Relaxed structures from a DFT study of the etch step (*Si)2(*SiI)SiI + Br(g) → (*Si)2SiIBr + *SiI• (Br• breaking the Si-Si dimer bond) on Si(100)-(2×1), with one I on each dimer atom

They can include metastable forms and reference structures, such as a clean host or a free molecule. Learned potentials proposed many of the starting structures, and made any amorphous part.

A slab (BrH16I8Si56, net moment 1 μB), relaxed in r2SCAN+rVV10 with the first 32 atoms held:
81
Lattice="10.8715 0 0 0 10.8715 0 0 0 27.5" pbc="T T F"
H 0.806 0.806 6.005
H 6.239 0.804 6
H 1.912 1.912 6.005
H 7.35 1.914 6
H 3.524 3.524 6.005
H 8.957 3.522 6
H 4.63 4.63 6.005
H 10.068 4.632 6
H 0.804 6.239 6
H 6.242 6.242 6.005
H 7.348 7.348 6.005
H 1.914 7.35 6
H 3.522 8.957 6
H 8.959 8.959 6.005
H 4.632 10.068 6
H 10.066 10.066 6.005
Si 0 0 6.928
Si 5.436 0 6.928
Si 2.718 2.718 6.928
Si 8.154 2.718 6.928
Si 0 5.436 6.928
Si 5.436 5.436 6.928
Si 2.718 8.154 6.928
Si 8.154 8.154 6.928
Si 4.077 1.359 8.287
Si 9.513 1.359 8.287
Si 1.359 4.077 8.287
Si 6.795 4.077 8.287
Si 4.077 6.795 8.287
Si 9.513 6.795 8.287
Si 1.359 9.513 8.287
Si 6.795 9.513 8.287
Si 8.133 0.02 9.634
Si 8.175 5.414 9.636
Si 2.695 5.459 9.633
Si 2.74 10.85 9.635
Si 5.459 2.695 9.652
Si 10.847 2.742 9.652
Si 0.024 8.13 9.653
Si 5.413 8.176 9.652
Si 1.364 1.349 10.919
Si 4.068 4.086 10.916
Si 6.802 6.786 10.922
Si 9.504 9.518 10.921
Si 6.808 1.348 11.078
Si 9.503 4.09 11.083
Si 1.371 6.783 11.082
Si 4.064 9.523 11.081
Si 10.869 0 12.241
Si 2.713 2.725 12.235
Si 5.43 5.437 12.24
Si 8.154 8.151 12.243
Si 8.156 2.716 12.479
Si 0.002 5.436 12.484
Si 2.719 8.152 12.482
Si 5.441 10.87 12.475
Si 9.609 1.319 13.727
Si 4.03 1.45 13.707
Si 1.404 3.983 13.731
Si 6.702 4.12 13.717
Si 4.175 6.757 13.73
Si 9.471 6.887 13.73
Si 6.839 9.418 13.724
Si 1.262 9.552 13.723
Si 2.265 0.454 14.855
Si 3.17 4.992 14.874
Si 7.699 5.885 14.866
Si 8.605 10.422 14.864
Si 0.566 2.154 14.999
Si 4.868 3.286 14.975
Si 6.004 7.595 14.999
Si 10.305 8.718 14.997
I 3.177 10.425 16.94
I 7.722 0.431 16.97
I 8.502 4.957 16.978
I 2.322 5.833 17.002
I 0.357 2.357 17.437
I 5.792 7.776 17.431
I 10.518 8.478 17.43
I 5.013 2.953 17.472
Br 5.312 4.647 19.784

A slab (BrH16I8Si56, net moment 1 μB), relaxed in r2SCAN+rVV10 with the first 32 atoms held:
81
Lattice="10.8715 0 0 0 10.8715 0 0 0 27.5" pbc="T T F"
H 0.806 0.806 6.005
H 6.239 0.804 6
H 1.912 1.912 6.005
H 7.35 1.914 6
H 3.524 3.524 6.005
H 8.957 3.522 6
H 4.63 4.63 6.005
H 10.068 4.632 6
H 0.804 6.239 6
H 6.242 6.242 6.005
H 7.348 7.348 6.005
H 1.914 7.35 6
H 3.522 8.957 6
H 8.959 8.959 6.005
H 4.632 10.068 6
H 10.066 10.066 6.005
Si 0 0 6.928
Si 5.436 0 6.928
Si 2.718 2.718 6.928
Si 8.154 2.718 6.928
Si 0 5.436 6.928
Si 5.436 5.436 6.928
Si 2.718 8.154 6.928
Si 8.154 8.154 6.928
Si 4.077 1.359 8.287
Si 9.513 1.359 8.287
Si 1.359 4.077 8.287
Si 6.795 4.077 8.287
Si 4.077 6.795 8.287
Si 9.513 6.795 8.287
Si 1.359 9.513 8.287
Si 6.795 9.513 8.287
Si 8.132 0.022 9.642
Si 5.46 2.694 9.642
Si 8.163 5.42 9.622
Si 2.694 5.459 9.647
Si 0.019 8.135 9.641
Si 2.734 10.862 9.622
Si 10.867 2.738 9.665
Si 5.415 8.158 9.665
Si 4.079 4.075 10.92
Si 9.513 9.512 10.923
Si 1.415 1.37 10.954
Si 9.496 4.11 11.049
Si 6.783 6.738 10.954
Si 4.044 9.529 11.049
Si 6.795 1.358 11.076
Si 1.353 6.801 11.078
Si 8.158 8.118 12.226
Si 0.035 10.867 12.226
Si 2.803 2.721 12.308
Si 5.432 5.351 12.308
Si 5.39 0.007 12.441
Si 8.146 2.763 12.441
Si 10.83 5.469 12.465
Si 2.684 8.195 12.465
Si 9.612 1.353 13.617
Si 6.801 9.413 13.617
Si 1.36 3.988 13.661
Si 4.165 6.793 13.661
Si 4.114 1.444 13.831
Si 6.709 4.039 13.831
Si 9.439 6.899 13.789
Si 1.255 9.586 13.789
Si 8.557 10.468 14.686
Si 2.251 0.507 14.924
Si 0.515 2.194 14.943
Si 2.764 5.389 14.857
Si 7.646 5.902 14.924
Si 5.959 7.639 14.943
Si 10.22 8.805 15.003
Si 5.586 2.567 15.429
Br 3.971 4.183 16.387
I 1.502 6.651 16.509
I 7.507 0.647 16.672
I 8.167 5.265 17.215
I 2.887 10.857 17.216
I 0.129 2.705 17.301
I 5.449 8.025 17.301
I 10.084 8.94 17.504
I 5.621 2.529 18.651

A slab (BrH16I8Si56, net moment 1 μB), relaxed in r2SCAN+rVV10 with the first 32 atoms held:
81
Lattice="10.8715 0 0 0 10.8715 0 0 0 27.5" pbc="T T F"
H 0.806 0.806 6.006
H 6.239 0.804 6
H 1.912 1.912 6.006
H 7.35 1.914 6
H 3.524 3.524 6.006
H 8.957 3.522 6
H 4.63 4.63 6.006
H 10.068 4.632 6
H 0.804 6.239 6
H 6.242 6.242 6.006
H 7.348 7.348 6.006
H 1.914 7.35 6
H 3.522 8.957 6
H 8.959 8.959 6.006
H 4.632 10.068 6
H 10.066 10.066 6.006
Si 0 0 6.928
Si 5.436 0 6.928
Si 2.718 2.718 6.928
Si 8.154 2.718 6.928
Si 0 5.436 6.928
Si 5.436 5.436 6.928
Si 2.718 8.154 6.928
Si 8.154 8.154 6.928
Si 4.077 1.359 8.287
Si 9.513 1.359 8.287
Si 1.359 4.077 8.287
Si 6.795 4.077 8.287
Si 4.077 6.795 8.287
Si 9.513 6.795 8.287
Si 1.359 9.513 8.287
Si 6.795 9.513 8.287
Si 5.454 2.689 9.646
Si 10.856 2.735 9.629
Si 8.178 5.412 9.644
Si 2.698 5.458 9.64
Si 0.021 8.132 9.639
Si 5.417 8.175 9.631
Si 8.141 0.019 9.651
Si 2.737 10.855 9.666
Si 4.063 4.073 10.931
Si 6.806 6.814 10.912
Si 9.527 9.507 10.935
Si 1.334 1.377 10.956
Si 6.801 1.366 11.08
Si 9.535 4.064 11.058
Si 1.355 6.791 11.067
Si 4.078 9.487 11.081
Si 5.453 5.437 12.205
Si 2.702 2.731 12.276
Si 8.175 8.146 12.254
Si 0.004 10.857 12.284
Si 8.195 2.71 12.469
Si 0.006 5.426 12.454
Si 2.716 8.121 12.484
Si 5.44 10.858 12.451
Si 4.009 1.404 13.695
Si 6.797 4.184 13.661
Si 4.13 6.659 13.704
Si 6.867 9.449 13.707
Si 9.548 1.25 13.771
Si 9.474 6.848 13.768
Si 1.342 9.577 13.754
Si 1.323 4.11 14.02
Si 5.082 3.144 14.809
Si 5.884 7.66 14.848
Si 10.418 8.672 14.937
Si 2.254 0.515 14.992
Si 0.473 2.113 14.985
Si 3.396 4.801 15.011
Si 7.614 6.003 14.962
Si 8.65 10.294 15
Br 0.232 5.409 15.71
I 6.197 2.344 16.821
I 4.864 8.34 16.956
I 0.443 8.367 17.224
I 10.488 2.386 17.273
I 2.871 0.507 17.371
I 7.965 5.77 17.384
I 8.107 10.24 17.405
I 3.222 4.941 17.466

A slab (BrH16I8Si56, net moment 1 μB), relaxed in r2SCAN+rVV10 with the first 32 atoms held:
81
Lattice="10.8715 0 0 0 10.8715 0 0 0 27.5" pbc="T T F"
H 0.806 0.806 6.005
H 6.239 0.804 6
H 1.912 1.912 6.005
H 7.35 1.914 6
H 3.524 3.524 6.005
H 8.957 3.522 6
H 4.63 4.63 6.005
H 10.068 4.632 6
H 0.804 6.239 6
H 6.242 6.242 6.005
H 7.348 7.348 6.005
H 1.914 7.35 6
H 3.522 8.957 6
H 8.959 8.959 6.005
H 4.632 10.068 6
H 10.066 10.066 6.005
Si 0 0 6.928
Si 5.436 0 6.928
Si 2.718 2.718 6.928
Si 8.154 2.718 6.928
Si 0 5.436 6.928
Si 5.436 5.436 6.928
Si 2.718 8.154 6.928
Si 8.154 8.154 6.928
Si 4.077 1.359 8.287
Si 9.513 1.359 8.287
Si 1.359 4.077 8.287
Si 6.795 4.077 8.287
Si 4.077 6.795 8.287
Si 9.513 6.795 8.287
Si 1.359 9.513 8.287
Si 6.795 9.513 8.287
Si 8.132 0.022 9.634
Si 8.177 5.413 9.633
Si 2.696 5.457 9.634
Si 2.739 10.852 9.635
Si 5.459 2.693 9.652
Si 10.849 2.742 9.653
Si 0.023 8.13 9.652
Si 5.412 8.177 9.652
Si 1.363 1.35 10.925
Si 4.066 4.08 10.919
Si 6.803 6.784 10.916
Si 9.504 9.52 10.919
Si 6.807 1.347 11.082
Si 9.503 4.089 11.082
Si 1.372 6.783 11.08
Si 4.064 9.526 11.08
Si 2.719 2.716 12.248
Si 5.438 5.428 12.232
Si 8.152 8.152 12.237
Si 10.868 10.869 12.244
Si 5.436 0 12.479
Si 8.157 2.718 12.481
Si 0.001 5.441 12.482
Si 2.714 8.159 12.478
Si 9.611 1.321 13.728
Si 4.036 1.45 13.73
Si 1.393 3.982 13.735
Si 6.705 4.12 13.723
Si 4.188 6.766 13.705
Si 9.474 6.898 13.723
Si 6.839 9.419 13.719
Si 1.261 9.557 13.731
Si 3.205 4.981 14.823
Si 2.273 0.445 14.875
Si 7.71 5.888 14.858
Si 8.598 10.427 14.863
Si 0.568 2.144 15.009
Si 4.883 3.276 14.998
Si 6.01 7.586 14.988
Si 10.299 8.728 15.004
I 7.641 0.401 16.95
I 2.125 5.804 16.915
I 8.599 4.99 16.951
I 3.144 10.411 16.968
I 0.313 2.303 17.447
I 5.039 3.112 17.445
I 5.662 7.688 17.409
I 10.512 8.51 17.438
Br 2.716 6.713 19.602

A slab (BrH16I8Si56, net moment 1 μB), relaxed in r2SCAN+rVV10 with the first 32 atoms held:
81
Lattice="10.8715 0 0 0 10.8715 0 0 0 27.5" pbc="T T F"
H 0.806 0.806 6.005
H 6.239 0.804 6
H 1.912 1.912 6.005
H 7.35 1.914 6
H 3.524 3.524 6.005
H 8.957 3.522 6
H 4.63 4.63 6.005
H 10.068 4.632 6
H 0.804 6.239 6
H 6.242 6.242 6.005
H 7.348 7.348 6.005
H 1.914 7.35 6
H 3.522 8.957 6
H 8.959 8.959 6.005
H 4.632 10.068 6
H 10.066 10.066 6.005
Si 0 0 6.928
Si 5.436 0 6.928
Si 2.718 2.718 6.928
Si 8.154 2.718 6.928
Si 0 5.436 6.928
Si 5.436 5.436 6.928
Si 2.718 8.154 6.928
Si 8.154 8.154 6.928
Si 4.077 1.359 8.287
Si 9.513 1.359 8.287
Si 1.359 4.077 8.287
Si 6.795 4.077 8.287
Si 4.077 6.795 8.287
Si 9.513 6.795 8.287
Si 1.359 9.513 8.287
Si 6.795 9.513 8.287
Si 8.134 0.02 9.636
Si 8.177 5.414 9.632
Si 2.695 5.459 9.636
Si 2.739 10.849 9.632
Si 5.459 2.695 9.651
Si 10.849 2.742 9.654
Si 0.022 8.131 9.653
Si 5.411 8.178 9.652
Si 1.367 1.347 10.918
Si 4.069 4.085 10.918
Si 6.807 6.79 10.915
Si 9.507 9.52 10.925
Si 6.805 1.348 11.079
Si 9.502 4.092 11.082
Si 1.368 6.785 11.084
Si 4.06 9.522 11.081
Si 0.003 0 12.245
Si 2.719 2.715 12.235
Si 5.438 5.441 12.23
Si 8.155 8.15 12.244
Si 8.156 2.718 12.475
Si 10.869 5.442 12.486
Si 2.71 8.156 12.488
Si 5.435 10.868 12.474
Si 9.605 1.318 13.72
Si 4.028 1.44 13.72
Si 1.397 3.973 13.717
Si 6.71 4.132 13.713
Si 4.179 6.756 13.716
Si 9.469 6.895 13.741
Si 6.832 9.417 13.717
Si 1.256 9.555 13.743
Si 3.16 4.993 14.848
Si 2.26 0.455 14.878
Si 4.876 3.282 14.95
Si 7.699 5.892 14.878
Si 8.577 10.442 14.865
Si 0.557 2.156 14.999
Si 5.998 7.595 14.997
Si 10.281 8.74 15.008
I 7.684 0.514 16.94
I 2.207 5.953 16.894
I 8.494 4.98 16.997
I 3.152 10.494 16.994
I 0.337 2.398 17.431
I 5.774 7.83 17.43
I 4.973 3.219 17.465
I 10.465 8.538 17.453
Br 6.646 2.486 19.689

A slab (BrH16I8Si56, net moment 1 μB), relaxed in r2SCAN+rVV10 with the first 32 atoms held:
81
Lattice="10.8715 0 0 0 10.8715 0 0 0 27.5" pbc="T T F"
H 0.806 0.806 6.005
H 6.239 0.804 6
H 1.912 1.912 6.005
H 7.35 1.914 6
H 3.524 3.524 6.005
H 8.957 3.522 6
H 4.63 4.63 6.005
H 10.068 4.632 6
H 0.804 6.239 6
H 6.242 6.242 6.005
H 7.348 7.348 6.005
H 1.914 7.35 6
H 3.522 8.957 6
H 8.959 8.959 6.005
H 4.632 10.068 6
H 10.066 10.066 6.005
Si 0 0 6.928
Si 5.436 0 6.928
Si 2.718 2.718 6.928
Si 8.154 2.718 6.928
Si 0 5.436 6.928
Si 5.436 5.436 6.928
Si 2.718 8.154 6.928
Si 8.154 8.154 6.928
Si 4.077 1.359 8.287
Si 9.513 1.359 8.287
Si 1.359 4.077 8.287
Si 6.795 4.077 8.287
Si 4.077 6.795 8.287
Si 9.513 6.795 8.287
Si 1.359 9.513 8.287
Si 6.795 9.513 8.287
Si 5.459 2.695 9.635
Si 10.849 2.739 9.633
Si 0.02 8.134 9.636
Si 5.414 8.177 9.632
Si 8.131 0.023 9.653
Si 8.178 5.412 9.652
Si 2.695 5.459 9.651
Si 2.742 10.849 9.653
Si 1.347 1.366 10.918
Si 4.085 4.069 10.918
Si 6.79 6.807 10.915
Si 9.52 9.506 10.925
Si 6.785 1.369 11.083
Si 9.522 4.06 11.082
Si 1.347 6.806 11.079
Si 4.092 9.503 11.082
Si 0 0.003 12.245
Si 2.716 2.718 12.235
Si 5.441 5.437 12.23
Si 8.15 8.155 12.244
Si 8.156 2.71 12.488
Si 10.868 5.435 12.474
Si 2.718 8.156 12.475
Si 5.442 10.87 12.486
Si 9.555 1.256 13.742
Si 3.973 1.398 13.718
Si 1.44 4.028 13.719
Si 6.756 4.18 13.718
Si 4.132 6.71 13.711
Si 9.416 6.832 13.718
Si 6.895 9.47 13.74
Si 1.318 9.606 13.721
Si 4.992 3.16 14.849
Si 0.455 2.261 14.876
Si 3.283 4.876 14.948
Si 5.892 7.7 14.877
Si 10.441 8.579 14.865
Si 2.155 0.558 15
Si 7.594 5.999 14.998
Si 8.739 10.282 15.008
I 5.95 2.208 16.895
I 0.511 7.686 16.941
I 10.489 3.159 16.989
I 4.973 8.499 16.991
I 2.393 0.341 17.434
I 7.826 5.778 17.432
I 3.225 4.965 17.463
I 8.536 10.466 17.453
Br 2.484 6.626 19.688

A slab (BrH16I8Si56), relaxed in r2SCAN+rVV10 with the first 32 atoms held:
81
Lattice="10.8715 0 0 0 10.8715 0 0 0 27.5" pbc="T T F"
H 0.806 0.806 6.005
H 6.239 0.804 6
H 1.912 1.912 6.005
H 7.35 1.914 6
H 3.524 3.524 6.005
H 8.957 3.522 6
H 4.63 4.63 6.005
H 10.068 4.632 6
H 0.804 6.239 6
H 6.242 6.242 6.005
H 7.348 7.348 6.005
H 1.914 7.35 6
H 3.522 8.957 6
H 8.959 8.959 6.005
H 4.632 10.068 6
H 10.066 10.066 6.005
Si 0 0 6.928
Si 5.436 0 6.928
Si 2.718 2.718 6.928
Si 8.154 2.718 6.928
Si 0 5.436 6.928
Si 5.436 5.436 6.928
Si 2.718 8.154 6.928
Si 8.154 8.154 6.928
Si 4.077 1.359 8.287
Si 9.513 1.359 8.287
Si 1.359 4.077 8.287
Si 6.795 4.077 8.287
Si 4.077 6.795 8.287
Si 9.513 6.795 8.287
Si 1.359 9.513 8.287
Si 6.795 9.513 8.287
Si 5.47 2.681 9.633
Si 10.857 2.728 9.627
Si 8.169 5.427 9.628
Si 2.686 5.469 9.633
Si 5.415 8.166 9.64
Si 2.741 10.86 9.637
Si 8.136 0.009 9.651
Si 0.013 8.146 9.652
Si 1.351 1.35 10.933
Si 4.076 4.072 10.879
Si 6.804 6.799 10.939
Si 9.512 4.077 11.028
Si 9.505 9.511 10.973
Si 6.787 1.334 11.09
Si 1.365 6.818 11.082
Si 4.081 9.519 11.063
Si 2.717 2.743 12.212
Si 5.446 5.389 12.21
Si 8.127 8.155 12.316
Si 0.018 10.869 12.299
Si 8.193 2.696 12.423
Si 10.836 5.456 12.423
Si 2.719 8.194 12.479
Si 5.437 10.839 12.504
Si 1.38 4.033 13.64
Si 4.254 6.801 13.628
Si 9.602 1.338 13.747
Si 3.909 1.363 13.67
Si 6.784 4.112 13.655
Si 9.43 6.816 13.753
Si 1.271 9.549 13.818
Si 6.881 9.481 13.85
Si 2.807 5.48 14.817
Si 5.36 2.681 14.875
Si 2.135 0.514 15.003
Si 0.523 2.306 14.958
Si 7.642 5.844 14.961
Si 6.006 7.619 14.999
Si 10.293 8.6 15.004
Si 8.754 10.424 15.003
Br 2.083 6.963 16.294
I 5.878 0.999 16.569
I 4.092 4.137 16.576
I 0.427 3.433 17.172
I 7.78 4.71 17.172
I 9.178 0.392 17.326
I 9.938 7.782 17.352
I 5.564 8.097 17.383
I 2.375 10.729 17.375

A slab (BrH16I8Si56), relaxed in r2SCAN+rVV10 with the first 32 atoms held:
81
Lattice="10.8715 0 0 0 10.8715 0 0 0 27.5" pbc="T T F"
H 0.806 0.806 6.005
H 6.239 0.804 6
H 1.912 1.912 6.005
H 7.35 1.914 6
H 3.524 3.524 6.005
H 8.957 3.522 6
H 4.63 4.63 6.005
H 10.068 4.632 6
H 0.804 6.239 6
H 6.242 6.242 6.005
H 7.348 7.348 6.005
H 1.914 7.35 6
H 3.522 8.957 6
H 8.959 8.959 6.005
H 4.632 10.068 6
H 10.066 10.066 6.005
Si 0 0 6.928
Si 5.436 0 6.928
Si 2.718 2.718 6.928
Si 8.154 2.718 6.928
Si 0 5.436 6.928
Si 5.436 5.436 6.928
Si 2.718 8.154 6.928
Si 8.154 8.154 6.928
Si 4.077 1.359 8.287
Si 9.513 1.359 8.287
Si 1.359 4.077 8.287
Si 6.795 4.077 8.287
Si 4.077 6.795 8.287
Si 9.513 6.795 8.287
Si 1.359 9.513 8.287
Si 6.795 9.513 8.287
Si 5.469 2.684 9.634
Si 10.857 2.727 9.628
Si 8.168 5.428 9.628
Si 2.685 5.469 9.634
Si 5.414 8.166 9.637
Si 2.74 10.859 9.636
Si 8.138 0.009 9.651
Si 0.015 8.145 9.652
Si 1.352 1.349 10.933
Si 4.077 4.076 10.882
Si 6.803 6.803 10.935
Si 9.513 4.077 11.027
Si 9.511 9.512 10.974
Si 6.787 1.335 11.085
Si 1.367 6.818 11.085
Si 4.076 9.513 11.062
Si 2.718 2.741 12.21
Si 5.438 5.408 12.211
Si 8.13 8.155 12.309
Si 0.023 10.869 12.305
Si 8.188 2.699 12.42
Si 10.838 5.455 12.422
Si 2.717 8.191 12.49
Si 5.435 10.834 12.491
Si 1.378 4.025 13.639
Si 6.778 4.124 13.643
Si 3.906 1.349 13.661
Si 9.599 1.341 13.743
Si 4.248 6.805 13.656
Si 9.427 6.812 13.749
Si 1.272 9.544 13.834
Si 6.878 9.481 13.837
Si 5.348 2.69 14.842
Si 2.81 5.458 14.83
Si 2.134 0.516 15.008
Si 0.52 2.302 14.955
Si 7.636 5.848 14.958
Si 6.018 7.633 15.009
Si 10.278 8.599 14.999
Si 8.743 10.429 14.993
Br 4.083 4.085 16.295
I 5.867 1.126 16.626
I 2.244 7.011 16.605
I 0.455 3.443 17.163
I 7.709 4.698 17.162
I 9.17 0.403 17.312
I 9.831 7.774 17.328
I 5.735 8.212 17.399
I 2.386 10.788 17.4
